DFT results

With r2SCAN, we obtain for Sn replacing Sb (Sn_Sb) in hexagonal Ca2 Pd3 Sb1 [P63/mmc, No. 194] (1 in 6) a DOS within ~0.4 eV of EF of 0.470 states/eV per atom.
With HSE06, we obtain for tetragonal Al1 Ca2 Ni3 Si4 [P-4m2, No. 115] a DOS within ~0.4 eV of EF of 0.303 states/eV per atom.
Calculations on a neutral Bi-site vacancy (V_Bi) in orthorhombic Bi1 Ga1 Sr1 [Pnma, No. 62] (24-atom cell) with MS1 yield a DOS within ~0.4 eV of EF of 0.282 states/eV per atom.
Calculations on Cu replacing Ni (Cu_Ni) (4-fold site) in monoclinic Ca1 Ga2 La2 Ni4 [C2/m, No. 12] (1 in 12) with SOGGA yield a DOS within ~0.4 eV of EF of 0.662 states/eV per atom.
With PBEsol, we obtain for orthorhombic Ge10 Mo4 W1 [Fmmm, No. 69] a DOS within ~0.4 eV of EF of 0.262 states/eV per atom.
Calculations on Mn replacing Ti (Mn_Ti) in tetragonal As2 Nb1 Si2 Ti1 [P4mm, No. 99] (1 in 4) with r2SCAN yield a DOS within ~0.4 eV of EF of 0.306 states/eV per atom, a degree of spin polarisation around EF of 5.96 %, a cell spin magnetic moment of 2.23 Bohr magnetons and a max. atomic spin moment ms of 2.907 Bohr magnetons.
Calculations on orthorhombic Mo2 Nb2 Si10 Ta1 [Fmmm, No. 69] with r2SCAN-L yield a DOS within ~0.4 eV of EF of 0.279 states/eV per atom.
With r2SCAN+SOC, we obtain for a neutral Al-on-Sn antisite in AlSnS2 [R-3m] (28-atom cell) a DOS within ~0.4 eV of EF of 0.146 states/eV per atom.
Calculations on a neutral Au vacancy in Ba2Pd4AuSn3 [P-4m2] (40-atom cell) with HISS yield a DOS within ~0.4 eV of EF of 0.436 states/eV per atom.
Calculations on Cd substituting for Pd (site 2 of 3) in SrPd12 [Immm] (1 in 24) with r2SCAN yield a DOS within ~0.4 eV of EF of 1.165 states/eV per atom.
With PBEsol, we obtain for cubic Bi4 Cd3 Cu4 Sn1 [P-43m, No. 215] a DOS within ~0.4 eV of EF of 0.348 states/eV per atom and a mixing enthalpy with respect to F-43m CuSnBi and F-43m CuCdBi of 9.533 meV atom⁻¹.
Calculations on Zn replacing In (Zn_In) (next to 3 In and 6 La) in trigonal Co2 In4 La3 [P3, No. 143] (1 in 12) with mBEEF (remark: doubtful: the result may owe much to the strain of another method's geometry) yield a DOS within ~0.4 eV of EF of 0.770 states/eV per atom.
With vdW-DF-C09, we obtain for tetragonal La9 Mg1 Sn2 [P4/mmm, No. 123] (remark: doubtful: the average over energy may be far from the value at the Fermi level itself, and can even change the other way) a DOS within ~0.4 eV of EF of 1.266 states/eV per atom.
Calculations on a neutral Sc antisite on the La site (Sc_La) (site 2 of 2) in tetragonal La3 Sc1 Y12 [P4/mmm, No. 123] (32-atom cell) with PBEsol yield a DOS within ~0.4 eV of EF of 1.578 states/eV per atom.
With r2SCAN, we obtain for Co replacing Pd (Co_Pd) (site 4 of 4) in triclinic Pd7 Sc3 [P-1, No. 2] (1 in 21) a DOS within ~0.4 eV of EF of 0.330 states/eV per atom, a degree of spin polarisation around EF of -7.01 %, a cell spin magnetic moment of 1.87 Bohr magnetons and a max. atomic spin moment ms of 1.965 Bohr magnetons.
With r2SCAN, we obtain for Mo replacing Ru (Mo_Ru) in tetragonal Ir1 Ru1 Si2 Sr1 [I-4m2, No. 119] (1 in 5) a DOS within ~0.4 eV of EF of 0.405 states/eV per atom.
Calculations on monoclinic As2 Bi4 La3 Te2 Y5 [Cm, No. 8] with EV93 yield a DOS within ~0.4 eV of EF of 0.341 states/eV per atom.
Calculations on orthorhombic Ca2 Cu3 O5 [Cmmm, No. 65] with r2SCAN yield a DOS within ~0.4 eV of EF of 0.253 states/eV per atom.
Calculations on a neutral Ni vacancy (site 3 of 3) in Ni8In2Bi [P4/mmm] (44-atom cell) with PBEsol yield a DOS within ~0.4 eV of EF of 1.062 states/eV per atom.
With HSE06, we obtain for CdCu5As2S6Se2 [Pm] (far pair) a DOS within ~0.4 eV of EF of 0.188 states/eV per atom.
Calculations on Nb replacing Mo (Nb_Mo) (next to 4 S and 2 Se) in triclinic Mo1 S3 Se1 V1 [P1, No. 1] (1 in 4) with HSE06+D3(BJ) yield a DOS within ~0.4 eV of EF of 0.145 states/eV per atom, a degree of spin polarisation around EF of -36.60 %, a cell spin magnetic moment of 4.618 Bohr magnetons and a max. atomic spin moment ms of 1.234 Bohr magnetons.
Calculations on monoclinic Se3 Te3 Ti1 Zr2 [Cm, No. 8] with rVV10 yield a DOS within ~0.4 eV of EF of 0.354 states/eV per atom.
With PBEsol, we obtain for a neutral Ga-site vacancy (V_Ga) in tetragonal C1 Ga2 Ru2 Y1 [P4/mmm, No. 123] (24-atom cell) a DOS within ~0.4 eV of EF of 0.426 states/eV per atom.
Calculations on hexagonal Ag2 Au3 In1 [P-6m2, No. 187] with r2SCAN yield a DOS within ~0.4 eV of EF of 0.284 states/eV per atom.
With r2SCAN, we obtain for CuPAsN [C2] a DOS within ~0.4 eV of EF of 0.048 states/eV per atom and a mixing enthalpy with respect to I-42d CuPN2 and I-42d CuPAs2 of 211.1 meV atom⁻¹.
With r2SCAN, we obtain for Fe substituting for Pt in Pt2CuAl2 [P4/mbm] (1 in 12) a DOS within ~0.4 eV of EF of 0.258 states/eV per atom.
With r2SCAN, we obtain for Ge replacing As (Ge_As) in monoclinic As2 Sc3 Se1 [C2/m, No. 12] (1 in 10) a DOS within ~0.4 eV of EF of 0.279 states/eV per atom.
With v2-sregTM, we obtain for Pb replacing Ge (Pb_Ge) (6-fold site) in monoclinic Cu4 Ge4 U3 [C2/m, No. 12] (1 in 12) a DOS within ~0.4 eV of EF of 0.892 states/eV per atom, a degree of spin polarisation around EF of 68.13 %, a cell spin magnetic moment of 22.44 Bohr magnetons and a max. atomic spin moment ms of 2.350 Bohr magnetons.
With HSE06, we obtain for Co replacing Mo (Co_Mo) in MAX-phase Mo2GaC (1 in 16) a DOS within ~0.4 eV of EF of 0.384 states/eV per atom.
With r2SCAN+rVV10, we obtain for Co substituting for Fe (site 2 of 4) in TaNb2Fe8Al [P3m1] (1 in 24) a DOS within ~0.4 eV of EF of 0.783 states/eV per atom, a degree of spin polarisation around EF of 16.96 %, a cell spin magnetic moment of 47.3 Bohr magnetons and a max. atomic spin moment ms of 2.476 Bohr magnetons.
With SOGGA11, we obtain for Pb replacing As (Pb_As) in tetragonal Ag1 As2 Li1 Ra1 [I-4m2, No. 119] (1 in 10) a DOS within ~0.4 eV of EF of 0.238 states/eV per atom.
With PBEsol, we obtain for Nb replacing Ta (Nb_Ta) in rhombohedral Co9 Mo1 Ta1 W1 [R3m, No. 160] (1 in 4) a DOS within ~0.4 eV of EF of 0.917 states/eV per atom.